| crystal | symmetry | system | method | remark | result |
|---|---|---|---|---|---|
| La3TiSb5 | P63/mcm | -3% uniaxial strain along [11-20], other dimensions held | PET-OMAD-S (machine-learned potential) | - | energy relative to the unstrained cell 7.231 meV/atom; uniaxial stress, positive in tension -3.042 GPa |
| V<sub>2</sub>AuAl | I4/mmm | - | PBEsol | - | formation energy -0.3 eV per atom |
| C<sub>4</sub>H<sub>10</sub>Cl<sub>2</sub>N<sub>10</sub>Zn | C2/c | at 8 GPa | HISS | doubtful | electron effective mass 3.91 electron masses |
| MnNiSb<sub>2</sub> | P-3m1 | - | SCAN | not the ground state | density of states within about 0.2 eV of the Fermi level 0.590 states/eV per atom; mean Fermi velocity 5.054 10⁵ m/s; spin polarisation near the Fermi level -33.72 %; largest spin moment on one atom 3.908 μB |
| Fe<sub>3</sub>RhNi<sub>8</sub> | C2/m | - | PBEsol | - | density of states within about 0.4 eV of the Fermi level 0.907 states/eV per atom; spin polarisation near the Fermi level -46.57 %; largest spin moment on one atom 2.854 μB |
| RhBO<sub>3</sub> | R-3c | - | TM | - | formation energy -1.6 eV per atom |
| VPt4S3Se7 | P3m1 | - | r²SCAN | - | magnetic moment 0.1 μB per atom |
| NbMoRuCo | F-43m | -2.4% uniaxial strain along [111] | PBEsol | - | volume 14 Å³ per atom |
| Mn<sub>2</sub>FeAl<sub>3</sub> | P4/mmm | +2% biaxial strain in the (001) plane | PET-OMat-S (machine-learned potential) | - | volume 13 Å³ per atom |
| CdSbTe2Cl | C2/m | - | PBEsol | doubtful | mean electronic relative permittivity 13.77; long-wavelength refractive index (mean over directions) 3.710 |
| TaCoNi | Cmcm | - | PBEsol+DMFT | - | largest lasting moment of a d shell in the paramagnet 0.091 μB; largest instantaneous moment of a d shell 1.424 μB; mass enhancement of the quasiparticles 1.270 |
| ordered Mo<sub>0.75</sub>W<sub>0.25</sub>O<sub>3</sub> | Cm | +2% biaxial strain in the (001) plane | SOGGA11 | doubtful | electron effective mass 1.23 electron masses |